First-principles data

Q: What does r²SCAN give for an isolated [10-10] wire in vacuum, 1.05 nm in diameter, of Re [P6$_{3}$/mmc] (28 atoms per repeat) (remark: magnetic here, unlike the bulk, perhaps spuriously; functionals differ widely on its moments)?
A: The maximum atomic magnetic moment is 0.33 μ_B, the minimum atomic magnetic moment m$_{min}$ (negative when opposite to the largest moment) is 0.00 μ_B and the summed site magnetic moments Σm_i per 28-atom cell is 2.44 μ_B.

Task: estimate the r2SCAN ΔSCF on r2SCAN+rVV10 geometries result for an F atom (in CF; bonded to C) of reacted CF2 (split into CF (on Co) and F (on Co)) on clean (0001) surface of cobalt (coverage 1.19 per nm²) (remark: its lab check passed, but had no case like this; other products may be lower).
Answer: BE(F 1s) relative to the Fermi edge with single-line experimental calibration 685.89 eV

Q: What does transition-state theory on r2SCAN+rVV10 give for the etch step (*Ge)(*GeH)GeF2 + HF(g) + HF(g) → (*Ge)GeF3 + *GeH2 + HF(g) (HF breaking the Ge-Ge chain bond, with a second HF as the proton's relay; once the site has reacted with 1 HF) on H-Ge(110) surface with each top Ge atom singly terminated (1.36 nm² cell) (remark: this method missed its lab check on barriers)?
A: The common logarithm of the rate coefficient in s⁻¹ for crossing the barrier from the adsorbed state at 25 °C is -15.8, the common logarithm of the rate coefficient in s⁻¹ for crossing the barrier from the adsorbed state at 250 °C is -4.0 and the common logarithm of the rate coefficient in s⁻¹ for crossing the barrier from the adsorbed state at 600 °C is 2.3.

Task: estimate the rev-vdW-DF2 result for the reaction Al(N(CH3)2)(iPr-amd)* → Al(N(CH3)2)* + iPr-amd* on Al-terminated NiAl(100) (iPr-amd: N,N'-diisopropylacetamidinate).
Answer: stretched Al-N bond length in the TS geometry (bond breaking) 3.03 Å, magnitude of the imaginary frequency at the transition state in the rigid-slab approximation 91 cm-1 and E$_{ZPE}$(TS) − E$_{ZPE}$(IS) -0.04 eV

Q: What does PBEsol + non-self-consistent spin-orbit coupling on rescaled r2SCAN geometries give for an unsupported 1.62-nm-thick nanosheet with (10-10) faces, made of NbSi$_{2}$ [P6$_{2}$22] (23 atomic layers, both faces Si-terminated and cut 0.66 Å above the next Si layer)?
A: The Fermi-level DOS per atom is 0.532 states/(eV atom).

Q: What does HISS give for an O interstitial near where Al$_{2}$SiO$_{5}$ meets the (0001) face of GaN (1.3 Å into the GaN from interface 2, the N face, (000-1), of GaN against Al2SiO5, bonded to 4 Ga at charge +2, bonded to 3 Ga at charge -2) (remark: one site in one model; includes a wider rearrangement of the stack; the same calculation in HSE06 missed its lab check)?
A: The effective correlation energy U for defect charge q = 0 is 1.65 eV and the effective correlation energy U for defect charge q = -1 is -0.27 eV.

Q: What does r²SCAN give for a defect pair of a boron vacancy defect and a substitutional carbon impurity at the boron site (v$_{B}$–C$_{B}$) in h-BN (at the measured lattice, charge -2)?
A: The Bader atomic charge at a single N site (distance to defect centre: 3.5 Å) is -2.22 e, the Bader atomic charge at a single N site (distance to defect centre: 3.6 Å) is -2.20 e, the Bader charge of one N atom 3.8 Å from the defect center (lower value of the 2 types at that distance) is -2.20 e, the Bader charge of one N atom 3.8 Å from the defect center (higher value of the 2 types at that distance) is -1.87 e and the Bader atomic charge at a single B site (distance to defect centre: 4.2 Å) is 2.21 e.

Q: What does RPBE//rev-vdW-DF2 give for CH2CH(O)CCH adsorbed on Rh(100) (remark: the same calculation in rev-vdW-DF2 missed its lab check)?
A: The formation energy relative to CH$_{4}$(g), H$_{2}$O(g) and H$_{2}$(g) is 5.92 eV.